First-principles data

formula	symmetry	case	theory	remark	result
isolated W adatom on Al(111) under 1.5% biaxial compressive strain	-	-	transition-state theory on RPBE	not checked against measurements; the adatom is metastable, as it's lower once it enters or rearranges the surface; the prefactor is assumed, and may be tenfold off; only a scale, as the barrier is under 3 kT	k_hop per path along the easiest direction (T = 100 °C) 4.7e+11 s⁻¹; k_hop per path along the easiest direction (T = 250 °C) 1.5e+12 s⁻¹; k_hop per path along the easiest direction (T = 400 °C) 3e+12 s⁻¹
RuO2	P42/mnm	rutile-type structure	r²SCAN	-	Bader atomic charge on O, site with 3 Ru neighbours -0.92 e; Bader atomic charge on Ru, site with 6 O neighbours 1.84 e
zinc-blende GaAs	-	S–N complex (S_As–N_As), charge 0, spin 1/2, about Cs symmetry, nucleus: Ga with 1 N at 2.05 Å and 3 As at 2.48 to 2.51 Å, 3.38 Å from the atom with the most spin	HSE06	this charge is never the stable one; probably depends on the cell's size; the isotropic part lacks core polarization	smallest-magnitude principal value of the ⁶⁹Ga hyperfine tensor 297 MHz; intermediate-magnitude principal value of the ⁶⁹Ga hyperfine tensor 300 MHz; largest-magnitude principal value of the ⁶⁹Ga hyperfine tensor 317 MHz
amorphous mixed oxide of indium, gallium and zinc in the atomic proportions 1:4:1	-	Ga atom (bonded to 5 O; 3.85 Å from the defect) at an O vacancy (charge 0; the missing O was bonded to 1 In, 1 Ga and 2 Zn; nearest metals Zn at 1.7 Å, In at 1.7 Å, Zn at 1.8 Å, Ga at 2.4 Å and Ga at 3.6 Å)	r²SCAN	not checked against measurements; a learned potential made the glass; with the core hole its sign may differ	ΔE_B(Ga 1s, initial state) with respect to the pristine-film Ga average 0.08 eV; Ga 1s binding energy shift in the initial-state approximation, relative to the same atom without the defect 0.21 eV
Mo(N(CH3)2)4 adsorbed on Mo(321) precovered with 10.8 NH per nm²	-	1.67 nm² cell	optB88-vdW//rev-vdW-DF2	the same calculation in rev-vdW-DF2 missed its lab check on clean surfaces; an adsorbed state may be short-lived; it binds differently on the clean surface	ΔΔE_ads vs. clean surface (positive = weaker binding) 3.37 eV
(01-12) face of α-AlF₃ after addition of one AlF₃ formula unit	-	reaction Al(CF3COO)3* → Al(CF3COO)3(g) at the added Al atom (originally bonded to 5 F), periodic surface cell, 1.92 nm² in area	r2SCAN+rVV10	not checked against measurements; a state may be metastable	ΔE_des of the etch product 4.52 eV
uncoated GaN(10-10) substrate	-	ordered monolayer of the carboxylic acid C13H23F3O2 (R-COOH → RCOO* + H*, R = 12,12,12-trifluorododecyl, H* on a surface anion), 4.06 molecules/nm², 2 per cell	rev-vdW-DF2	this kind of calculation missed its lab check; such tilts were far too large	average tilt of the tails away from the perpendicular to the surface 42.5 degrees
Al(hfac)I2 adsorbed on Al/Cu-terminated η2-CuAl(001) (axes b < c < a)	-	hfac: hexafluoroacetylacetonate	r2SCAN+rVV10//rev-vdW-DF2	the same calculation in rev-vdW-DF2 missed its lab check on binding energies	harmonic Gibbs free energy of adsorption at 10 Pa and 200 °C -1.68 eV; harmonic Gibbs free energy of adsorption at 10 Pa and 300 °C -1.36 eV; harmonic Gibbs free energy of adsorption at 10 Pa and 400 °C -1.05 eV
diamond-cubic Ge	-	substitutional Ru (Ru_Ge), at the measured lattice, charge -1, spin 1/2, about C3v symmetry, nucleus: Ge with 4 Ge at 2.44 to 2.45 Å, 8.08 Å from the atom with the most spin, mean of 3 alike	PBEsol on HSE06 geometries	sensitive to the k-mesh; the isotropic part lacks core polarization	⁷³Ge isotropic HF parameter a -7.47 MHz; anisotropic ⁷³Ge hyperfine coupling constant b (A∥ = a + 2b) -0.20 MHz
formation of SiH₃* and H* from SiH₄* on the Ni/Si-terminated NiSi(111) slab with CH₂CHCH₂ preadsorbed at a surface density of 1.7 nm⁻²	-	slab area 1.16 × 10⁻¹⁴ cm² per cell	harmonic transition-state theory on RPBE//rev-vdW-DF2	it may split as it lands; the reactant is unbound in this method, so this means little	lg(k_fwd/s⁻¹) at 200 °C 11.8; lg(k_fwd/s⁻¹) at 300 °C 11.8; lg(k_fwd/s⁻¹) at 400 °C 11.9
cleavage of hydrogen from surface-bound CH₃CHCH, with CH₂CHCH and H both staying adsorbed, on Mo₅Si₃(110) terminated by silicon	-	-	rev-vdW-DF2	not checked against measurements	energy of reaction with all species adsorbed separately -0.06 eV
Cu(C₃H₄N₂)₂(OH)(H₂O)₂⁺ (aq)	-	square pyramidal, doublet, ligand bound by 2 ring N, protonated at ring N ×2; ligand, in any protonation state: imidazole	ωB97M-V/SMD//B3LYP-D4 with no outer waters	-	E_HOMO -9.212 eV; energy of the lowest unoccupied molecular orbital (which may be diffuse) 0.022 eV; implicit solvation energy -278.9 kJ mol⁻¹; dipole moment about the center of mass 10.22 D